Simulation summary

Within HSE06 ΔSCF on r2SCAN+rVV10 geometries, a Cl atom (in Cl3Si; bonded to Si, and to Al of the surface) of reacted SiCl4 (split into Cl3Si (on Al and O) and Cl (on Al)) on clean (0001) face of Al₂O₃ in the alpha phase (adsorption density 0.73 nm⁻²) (remark: its lab check passed, but had no case like this; other products may be lower) is found to have a binding energy Eb of the chlorine 2p3/2 level with respect to the vacuum level of the surface without adsorbates (calibrated to one measured line) of 205.85 eV. Within PBEsol ΔSCF on r2SCAN+rVV10 geometries, a Cl atom (bonded to Ir of the surface) of adsorbed atomic Cl on O-covered Ir(111) (0.25 ML, fcc sites, 2×2) (adsorption density 0.98 nm⁻²) is found to have a Cl 2p3/2 binding energy (referenced to the Fermi level, calibrated to one measured line) of 197.01 eV.